Calculated properties

| Crystal | Space group | Case | Method | Result |
|---|---|---|---|---|
| InGa$_{3}$P$_{2}$As$_{2}$ | R3m | +2.25% shear strain between [0001] and [1-100] | PBEsol | strain energy per atom 1.296 meV atom⁻¹; σ$_{shear}$ 0.819 GPa |
| M'-type YTaO$_{4}$ | - | -0.5% biaxial strain in the (010) plane | r2SCAN+SOC | strain energy per atom 0.699 meV atom⁻¹; half-trace of the in-plane stress tensor (compression negative) -1.837 GPa |
| AlB$_{2}$P$_{2}$As | Imm2 | +1% biaxial strain in the (100) plane | MACE-MPA-0 (machine-learned potential) | strain energy per atom 1.808 meV atom⁻¹; half-trace of the in-plane stress tensor (compression negative) 1.935 GPa |
| Mg$_{5}$Se$_{2}$Te$_{3}$ | I$\bar{4}$m2 | +1.6% uniaxial strain along [001], other dimensions held | r2SCAN | strain energy per atom 1.218 meV atom⁻¹; stress along the uniaxial loading direction (positive for tension) 0.794 GPa |
| SrCuSeF | P4/nmm | +2% uniaxial strain along [110], other dimensions held | PET-OMAD-S (machine-learned potential) | strain energy per atom 2.100 meV atom⁻¹; stress along the uniaxial loading direction (positive for tension) 1.860 GPa |
| magnesium cadmium oxide (Mg$_{3}$CdO$_{4}$) | Pmmm | +1.5% uniaxial strain along [100] | vdW-DF3-opt1 | strain energy per atom 1.666 meV atom⁻¹; stress along the uniaxial loading direction (positive for tension) 3.542 GPa |
| indium aluminum phosphide (InAlP$_{2}$) | R3m | +3% biaxial strain in the (11-20) plane, other dimensions held | PBEsol | strain energy per atom 21.89 meV atom⁻¹; half-trace of the in-plane stress tensor (compression negative) 4.808 GPa |
| barium calcium germanide (BaCa$_{3}$Ge$_{8}$) | R32 | -1.5% uniaxial strain along [0001] | PET-MAD-S 1.6 (machine-learned potential) | strain energy per atom 1.127 meV atom⁻¹; stress along the uniaxial loading direction (positive for tension) -0.970 GPa |
| ZnAl2SeTe3 | P1 | -2.25% uniaxial strain along [001], other dimensions held | r2SCAN+SOC | strain energy per atom 3.582 meV atom⁻¹; stress along the uniaxial loading direction (positive for tension) -1.772 GPa |
| SnGe$_{7}$Si$_{4}$ | P1 | -0.8% biaxial strain in the (001) plane | GFN1-xTB (tight binding) | strain energy per atom 1.470 meV atom⁻¹; half-trace of the in-plane stress tensor (compression negative) -1.233 GPa |
| Ti6Ga2C | P4/mmm | -1% uniaxial strain along [001] | PET-MAD-S 1.6 (machine-learned potential) | strain energy per atom 0.472 meV atom⁻¹; stress along the uniaxial loading direction (positive for tension) -0.997 GPa |
| strontium mercury silicide (SrHgSi) | P6$_{3}$/mmc | +1.6% uniaxial strain along [0001] | SOGGA | strain energy per atom 1.084 meV atom⁻¹ |
| In2Al2P3As | R3m | +3% biaxial strain in the (0001) plane, other dimensions held | optB86b-vdW | strain energy per atom 20.74 meV atom⁻¹; half-trace of the in-plane stress tensor (compression negative) 4.364 GPa |
| tetradymite-type Bi$_{2}$Te$_{2}$Se | - | -1.5% uniaxial strain along [1-100] | r2SCAN+D3(BJ) | strain energy per atom 1.350 meV atom⁻¹; stress along the uniaxial loading direction (positive for tension) -0.859 GPa |
| N | P63/mmc | +3% uniaxial strain along [11-20] | LDA | strain energy per atom 0.029 meV atom⁻¹; stress along the uniaxial loading direction (positive for tension) 0.060 GPa |
| AgCuHgGeSe$_{4}$ | I$\bar{4}$ | +0.5% biaxial strain in the (100) plane | N12 | strain energy per atom 0.148 meV atom⁻¹; half-trace of the in-plane stress tensor (compression negative) 0.271 GPa |